O interstitial in amorphous In-Zn-O (In:Zn = 2:1), site where it relaxes to a peroxide ion in the 0 charge state, one O coordinated to In at 2.11 and 2.23 Å, the other to Zn at 1.97 Å and In at 2.20 Å, Fermi level at the CBM, relative to ½O2 / HSE06 (remark: a learned potential made the glass; not checked against measurements, and a related check on crystals missed; one site in one model; includes a lasting rearrangement of the glass) / formation energy of the defect in the -2 charge state -0.77 eV
H interstitial near the interfaces of a ZrO2/SiO2/Si(001) gate stack, 0.7 Å into the amorphous SiO2 from interface 2, the first interface of SiO2 with ZrO2, bonded to 1 O at charge +1, bonded to 2 Zr at charge -1, Fermi level at the VBM of Si, against H2 molecules / HISS (remark: one site in one model; its depth differs with its charge; not checked against measurements) / formation energy, charge state -1 0.94 eV
TaF on SiCl-covered, Si-terminated TaSi2(10-12) (SiCl coverage 2.6 nm⁻²), slab cell with a surface area of 1.53 nm² / optB88-vdW//rev-vdW-DF2 (remark: the same calculation in rev-vdW-DF2 missed its lab check on clean surfaces) / formation energy referenced to solid Ta and gas-phase HF and H2 -2.14 eV / weakening of adsorption relative to the clean surface (positive if weaker) -0.49 eV
a Ga vacancy near the interface of Al2O3 on In0.5Ga0.5As(110), 5.0 Å into the In0.5Ga0.5As from interface 1, the upper (110) face of In0.5Ga0.5As against Al2O3, at a site bonded to 4 As, Fermi level at the VBM of In0.5Ga0.5As, against α-Ga / HISS (remark: one site in one model; not converged with the cell's size; a hybrid's energy for a metal is a doubtful reference; not checked against measurements) / formation energy, charge state -2 4.42 eV
Ru(CH2C(CH)CH2)(CO)3 on Al/Ru-terminated RuAl(110) / optB88-vdW//rev-vdW-DF2 (remark: the same calculation in rev-vdW-DF2 missed its lab check; a ligand is bound by another atom than usual) / formation energy referenced to solid Ru and gas-phase CH4, H2O and H2 6.38 eV
CHOH(ads) on PF3-precovered Ir(111) with a PF3 areal density of 2.9 × 10^14 cm⁻², slab cell with a surface area of 1.03 nm² / rev-vdW-DF2 (remark: this method missed its lab check on clean surfaces) / formation energy E_f with respect to gaseous CH4, H2O and H2 0.93 eV / weakening of adsorption relative to the clean surface (positive if weaker) -0.01 eV
Ni(CH3CH(CH2)CH3)(tmeda)Cl adsorbed on Al-terminated NiAl(100), tmeda: tetramethylethylenediamine / RPBE//rev-vdW-DF2 (remark: the same calculation in rev-vdW-DF2 missed its lab check; some starts fell apart, so it may be short-lived) / formation energy with Ni(s), CH4(g), NH3(g), HCl(g) and H2(g) as reference species 10.67 eV
SiH3 adsorbed on Si-terminated tetragonal MoSi2(112) precovered with 16.9 F per nm², 1.24 nm² cell / optB88-vdW//rev-vdW-DF2 (remark: the same calculation in rev-vdW-DF2 missed its lab check on clean surfaces; the surface itself rearranges; the layer rearranges into a higher form than its reference, and a lower one may exist; the layer has a lower arrangement that the search missed; may include a further rebuilding of the surface) / E_form using SiH4 gas and H2 gas as references 0.28 eV / weakening of adsorption relative to the clean surface (positive if weaker) 1.08 eV
OOH adsorbed on Mo(110) precovered with 3.6 PF3 per nm², 1.12 nm² cell / r2SCAN+rVV10//rev-vdW-DF2 (remark: the same calculation in rev-vdW-DF2 missed its lab check on clean surfaces; only a state on top of the layer, and a chemisorbed one may have been missed) / E_form using H2O gas and H2 gas as references 4.87 eV
HCO adsorbed on Rh(111) precovered with 1.3 acac per nm², 1.57 nm² cell, acac: acetylacetonate / optB88-vdW//rev-vdW-DF2 (remark: the same calculation in rev-vdW-DF2 missed its lab check on clean surfaces) / formation energy E_f with respect to gaseous CH4, H2O and H2 1.13 eV
CFO on the (111) surface of platinum / rev-vdW-DF2 (remark: this method missed its lab check) / reaction energy of formation from gaseous H2O, CH4, HF and H2 1.78 eV
interstitial Na near the interface of amorphous Al2O3 on amorphous InGaZn4O7, 1.4 Å into the amorphous Al2O3 from interface 1, bonded to 6 O at charge +1, Fermi level at the VBM of amorphous InGaZn4O7, against bcc Na / HISS (remark: one site in one model; a hybrid's energy for a metal is a doubtful reference; not checked against measurements) / formation energy, charge state +1 -4.08 eV
H interstitial near where pseudomorphic In0.5Ga0.5As meets the (001) face of InP, 3.1 Å into the In0.5Ga0.5As from interface 1, bonded to 1 As at charge +1, bonded to 1 Ga at charge -1, Fermi level at the VBM of In0.5Ga0.5As, against H2 molecules / HISS (remark: one site in one model; not checked against measurements) / formation energy, charge state +1 0.44 eV / formation energy, charge state 0 1.73 eV
Hf(N(CH3)2)Cp(NH) adsorbed on Hf/N-terminated HfN(100) / r2SCAN+rVV10//rev-vdW-DF2 (remark: the same calculation in rev-vdW-DF2 missed its lab check) / formation energy referenced to solid Hf and gas-phase CH4, NH3 and H2 3.21 eV
CH3CHOH adsorbed on Ru(0001) precovered with 1.9 chd per nm², 1.59 nm² cell, chd: 1,3-cyclohexadiene / RPBE//rev-vdW-DF2 (remark: the same calculation in rev-vdW-DF2 missed its lab check on clean surfaces) / formation energy E_f with respect to gaseous CH4, H2O and H2 2.80 eV
interstitial H near the interface of SiO2 with the polar 4H-SiC faces, (0001) and (000-1), 2.4 Å into the 4H-SiC from interface 2, the C face, (000-1), of 4H-SiC against SiO2, bonded to 1 C + 1 Si at charge +1, bonded to 1 C at charge -1, Fermi level at the VBM of 4H-SiC, against H2 molecules / HSE06 (remark: one site in one model; involves a charge that breaks a bond of the interface's own; not checked against measurements) / formation energy, charge state 0 0.52 eV / formation energy, charge state -1 2.60 eV
V_Si near the interface of HfO2 over SiO2 on Si(110), 0.6 Å into the Si from interface 4, the lower (110) face of Si against SiO2, at a site bonded to 1 O + 3 Si, Fermi level at the VBM of Si, against Si / HISS (remark: one site in one model; includes a wider rearrangement of the stack; not converged with the cell's size; not checked against measurements) / formation energy, charge state +2 2.64 eV / formation energy, charge state +1 3.05 eV
CH2CHC on θ-CuAl2(101), Al/Cu termination / r2SCAN+rVV10//rev-vdW-DF2 (remark: the same calculation in rev-vdW-DF2 missed its lab check) / E_form using CH4 gas and H2 gas as references 4.03 eV
La on Si's site near the interface of SiO2 on Si0.75Ge0.25(001) strained to Si, 1.7 Å into the amorphous SiO2 from interface 1, at a site bonded to 4 O, Fermi level at the VBM of Si0.75Ge0.25, against double hcp La and Si / HSE06 (remark: one site in one model; a hybrid's energy for a metal is a doubtful reference; not checked against measurements) / formation energy, charge state -1 0.36 eV
SiHCl2 coadsorbed with a pre-existing acetylacetonate adlayer (2.6 acac per nm²) on a Co/Si-terminated CoSi(100) slab, 1.56 nm² cell, acac: acetylacetonate / optB88-vdW//rev-vdW-DF2 (remark: the same calculation in rev-vdW-DF2 missed its lab check on clean surfaces) / formation energy E_f with respect to gaseous HCl, SiH4 and H2 -2.91 eV
Al(iPr-amd)(C2H5) adsorbed on Al-terminated Ni2Al3(10-11), iPr-amd: N,N'-diisopropylacetamidinate / optB88-vdW//rev-vdW-DF2 (remark: the same calculation in rev-vdW-DF2 missed its lab check) / formation energy referenced to solid Al and gas-phase CH4, NH3 and H2 4.55 eV
vacant Ga site near the interface of pseudomorphic Al0.5Ga0.5N on GaN(0001), 1.6 Å into the GaN from interface 2, the N face, (000-1), of GaN against Al0.5Ga0.5N, at a site bonded to 4 N, Fermi level at the VBM of GaN, against α-Ga / r2SCAN (remark: one site in one model; the defect moves or rebonds away from this site; not converged with the cell's size; not checked against measurements) / formation energy, charge state +3 7.18 eV
interstitial O in amorphous InGaZnO4 of low density (4.75 g/cm³), at a site where it rests at charge 0 as a peroxide ion, with O bonded to Ga at 1.90 Å, In at 2.28 Å, and O bonded to Zn at 2.15 Å, In at 2.25 Å, In at 2.26 Å, Fermi level at the conduction band minimum, against ½O2 / HSE06 (relaxed in HSE06) (remark: a learned potential made the glass; not checked against measurements, and a related check on crystals missed; one site in one model; includes a lasting rearrangement of the glass) / formation energy of the defect in the -2 charge state -1.83 eV
F at an interstitial site in amorphous In-Ga-Zn oxide (In:Ga:Zn = 1:2:1 at. ratio), site where it relaxes to a fluoride ion in the -1 charge state, F coordinated to Ga (1.87 Å) and In (2.18 Å), Fermi level at the CBM, relative to ½F2 / HSE06 (remark: a learned potential made the glass; not checked against measurements; one site in one model; may include the glass's own relaxation; includes a lasting rearrangement of the glass) / formation energy of the defect in the -1 charge state -3.97 eV
oxygen interstitial close to the amorphous HfO2/amorphous In2O3 interface, depth 3.4 Å in amorphous HfO2 measured from interface 2, bonds to 3 Hf and 1 O in the 0 charge state and to 3 Hf in the -2 state, Fermi energy at the VBM of a-In2O3, referenced to molecular O2 / r2SCAN (remark: one site in one model; not checked against measurements) / formation energy, charge state 0 1.03 eV / formation energy, charge state -1 2.75 eV
Ga_Al point defect close to the interface of amorphous Al2O3 on amorphous In3GaZn2O8, 1.2 Å into the amorphous Al2O3 from interface 2, at a site bonded to 4 O, Fermi level at the VBM of amorphous In3GaZn2O8, against α-Ga and fcc Al / HISS (remark: one site in one model; a hybrid's energy for a metal is a doubtful reference; not checked against measurements) / formation energy, charge state 0 3.00 eV
Co(cyclo[C(CHCH3)CHCHCHCH])(EtCp) adsorbed on Co/Si-terminated CoSi2(110) / optB88-vdW//rev-vdW-DF2 (remark: the same calculation in rev-vdW-DF2 missed its lab check) / formation energy referenced to solid Co and gas-phase CH4 and H2 13.09 eV
substitutional fluorine impurity (F_O) in an amorphous oxide of Ga and Zn in the atomic ratio 5:1, O position with first-shell Ga at 1.86, 1.86, 1.95 Å in the undefected host, EF at the CB minimum, (1/2)F2 and (1/2)O2 as energy references / HSE06 (relaxed in HSE06) (remark: a learned potential made the glass; not checked against measurements; one site in one model) / formation energy of the defect in the +1 charge state 0.08 eV / formation energy of the defect in the -1 charge state -0.52 eV
Ta(CH3OH)(CH3O)4N adsorbed on the N-terminated (10-11) surface of ε-TaN / RPBE//rev-vdW-DF2 (remark: the same calculation in rev-vdW-DF2 missed its lab check; some starts fell apart, so it may be short-lived) / formation energy with Ta(s), CH4(g), H2O(g), NH3(g) and H2(g) as reference species 1.76 eV
H_ad on the Al-terminated Al3Ta(110) slab already carrying 15.8 Ta adatoms per nm², slab cell with a surface area of 1.4 nm² / RPBE//rev-vdW-DF2 (remark: the same calculation in rev-vdW-DF2 missed its lab check on clean surfaces) / ΔEf (vs. H2(g)) -1.05 eV / weakening of adsorption relative to the clean surface (positive if weaker) -1.19 eV
interstitial H near the interface of HfO2 on GaAs(110), 1.7 Å into the amorphous HfO2 from interface 2, the lower (110) face of GaAs against HfO2, bonded to 1 O at charge +1, bonded to 1 Ga + 1 Hf at charge -1, Fermi level at the VBM of GaAs, against H2 molecules / HISS (remark: one site in one model; not checked against measurements) / formation energy, charge state +1 -0.81 eV
S vacancy near the interface of amorphous SiO2 on monolayer MoS2, 1.5 Å into the monolayer MoS2 from interface 1, at a site bonded to 3 Mo, Fermi level at the VBM of monolayer MoS2, against orthorhombic S8 / r2SCAN+rVV10 (remark: one site in one model; a nearby site is lower; a lower state of another sort isn't counted; includes a wider rearrangement of the stack; not converged with the cell's size; not checked against measurements) / formation energy, charge state -2 6.42 eV